| crystal | symmetry | case | theory | result |
|---|---|---|---|---|
| orthorhombic GeMgO2 | Cmc21 | -0.75% uniaxial strain along [010] | rev-vdW-DF2 | longest Ge bond length in the first coordination shell 2.197 Å; mean transverse normal strain 0.193 % |
| orthorhombic ordered Sn0.5Ge0.5O2 | Cmmm | - | PBEsol | longest Ge bond length in the first coordination shell 1.944 Å |
| orthorhombic ordered NiSi0.5Ge0.5 | Pmc21 | -0.75% uniaxial strain along [010] | PBE | longest Ge bond length in the first coordination shell 2.451 Å; mean transverse normal strain 0.179 % |
| Pd2GeSi | Pmn21 | +0.75% biaxial strain in the (001) plane | r2SCAN | longest Ge bond length in the first coordination shell 2.896 Å; strain perpendicular to the (001) plane -0.739 % |
| orthorhombic GeNi2 | - | -3% biaxial strain in the (100) plane | PBE | longest Ge bond length in the first coordination shell 3.107 Å; strain perpendicular to the (100) plane 5.604 % |
| monoclinic GeN2OSi | Cm | - | PBEsol | longest Ge bond length in the first coordination shell 1.845 Å |
| monoclinic ordered Ge1.5Si1.5N4 | Pm | +1.5% biaxial strain in the (100) plane | PBEsol | longest Ge bond length in the first coordination shell 1.880 Å; strain perpendicular to the (100) plane -1.191 % |
| orthorhombic Ge2Ni | Cmce | - | r2SCAN | longest Ge bond length in the first coordination shell 3.062 Å |
| Cu6SnGe | Pmm2 | +0.8% uniaxial strain along [010] | PBE | longest Ge bond length in the first coordination shell 2.795 Å; mean transverse normal strain -0.303 % |
| orthorhombic GeO4Ti | Pmmm | - | PBE | longest Ge bond length in the first coordination shell 1.992 Å |
| BaGe | Cmcm | -1% uniaxial strain along [001] | PBEsol | longest Ge bond length in the first coordination shell 2.607 Å; mean transverse normal strain 0.206 % |
| Pt3NiGeSi3 | Pm | +3% uniaxial strain along [001] | r2SCAN | longest Ge bond length in the first coordination shell 2.701 Å; mean transverse normal strain -0.926 % |
| orthorhombic Co6GeSi5 | Pmm2 | -2.25% uniaxial strain along [001] | PBEsol | longest Ge bond length in the first coordination shell 2.748 Å; mean transverse normal strain 0.638 % |
| orthorhombic ordered Si0.125Ge0.875 | Pmm2 | -1% biaxial strain in the (100) plane | PBE | longest Ge bond length in the first coordination shell 2.482 Å; strain perpendicular to the (100) plane 0.293 % |
| monoclinic ordered Sn0.5Ge0.5 | Cm | +0.5% biaxial strain in the (001) plane | PBE | longest Ge bond length in the first coordination shell 3.324 Å; strain perpendicular to the (001) plane -0.447 % |
| monoclinic ordered Ge0.25Si0.75O2 | C2 | +1.6% biaxial strain in the (001) plane | PBEsol | longest Ge bond length in the first coordination shell 1.744 Å; strain perpendicular to the (001) plane 0.239 % |